First-principles data

| Compound | Symmetry | Theory | Remark | Magnetic moment per atom [μ_B/atom] |
|---|---|---|---|---|
| Pt5Ge4 | I4/m, No. 87 | PBEsol | - | 0.00 |
| Y5Bi18IrO36 | P-3 | r2SCAN | - | 0.00 |
| Ga15RhSn8O40 | P1, No. 1 | r2SCANh | - | 0.00 |
| Li2Ta4O11 | R-3c | r2SCANh | - | 0.00 |
| AgZn7Ta16O48 | Cm | r2SCANh | the magnetic order is undecided | 0.01 |
| BaPtSb | P63/mmc, No. 194 | r2SCAN | - | 0.00 |
| ordered Hg0.25Zn2.75Ga0.5Al0.5S4Cl | P-4, No. 81 | r2SCAN+rVV10 | - | 0.00 |
| Ta4MnSi2P | I4/mcm, No. 140 | r2SCAN | - | 0.00 |
| ScHf4C4N | I4/mmm, No. 139 | r2SCAN | - | 0.00 |
| Cd3(SO4)F4 | P-3, No. 147 | HSE06+D3 | - | 0.00 |
| TaPd2 | Immm | r2SCAN | - | 0.00 |
| PbTi2O6 | C2/m, No. 12 | r2SCAN+U | - | 0.00 |
| K2MgNiCu3F2 | P4/nmm, No. 129 | r2SCAN | - | 0.00 |
| GeSbSe2Br | R-3m, No. 166 | r2SCAN+rVV10 | - | 0.00 |
| Cu3VTe3Se | R3m | r2SCAN | the magnetic order is undecided | 0.00 |
| Al6C3N2 | R-3m, No. 166 | HSE06 | - | 0.00 |
| KAg2VO4 | I-42m, No. 121 | r2SCAN+rVV10 | - | 0.00 |
| Sc2Os | I4/mcm, No. 140 | r2SCAN | - | 0.00 |
| AgPH2S | P41 | r2SCANh | - | 0.00 |
| L21 Fe2VGa | - | r2SCAN | - | 0.00 |
| ordered Mg0.75Zn0.25Te | P3m1, No. 156 | r2SCAN+rVV10 | - | 0.00 |
| Mg8Hg23BPS31 | Cm, No. 8 | HSEsol | - | 0.00 |
| RbAgZrSeS2 | Pnma, No. 62 | r2SCAN | - | 0.00 |
| LuYAl2O6 | Pmn21 | r2SCAN | - | 0.00 |